protonolysis reaction RhF6 + (CH3)2NNH2 → Rh(CH3N(CH3)NH)F5 + HF in the gas phase
functional: ωB97X-D3(BJ)
length of the reacting Rh–F bond in the first reactant: 1.81 Å
Mayer bond order of the reacting Rh-F bond in the first reactant: 0.90
q(Rh) (Hirshfeld, reactant 1): 1.05 e
second reactant's reacting H–N bond length: 1.01 Å
Mayer bond order (MBO) of the reactive H–N bond in the second reactant: 0.99